First-principles data

## near-interface O vacancy with added NH, for a-SiO₂ on a-InGaZnO₄, depth in a-InGaZnO₄ = 1.2 Å, relative to interface 2
HISS results
remark: one site in one model; includes a wider rearrangement of the stack; a lower structure may be missing; not checked against measurements
binding energy (positive if bound) relative to a free NH radical (Fermi level at mid-gap of amorphous InGaZnO4): 2.80 eV

## an O vacancy with added NH near the interface of amorphous Al2O3 on amorphous InGaZnO4, 0.4 Å into the amorphous Al2O3 from interface 2
HISS results
remark: one site in one model; the passivant doesn't stay bonded at the defect; not checked against measurements
binding energy (positive if bound) relative to a free NH radical (charge +1 before and after): 4.14 eV

## near-interface O vacancy with added NH, for a-HfO₂ on a-In₂O₃, depth in a-HfO₂ = 0.0 Å, relative to interface 1
DFT-HSE06 results
remark: one site in one model; a lower structure may be missing; the passivant doesn't stay bonded at the defect; its depth differs with its charge; not checked against measurements
binding energy (positive if bound) relative to a free NH radical (charge +2 before and after): 1.83 eV

## an O vacancy with added NH near the interface of amorphous Al2O3 on amorphous InGaZn4O7, 0.2 Å into the amorphous Al2O3 from interface 1
DFT-r2SCAN results
remark: one site in one model; a nearby site is lower; a lower state of another sort isn't counted; a lower structure may be missing; the passivant doesn't stay bonded at the defect; not checked against measurements
binding energy (positive if bound) relative to a free NH radical (Fermi level at the VBM of amorphous InGaZn4O7): 2.20 eV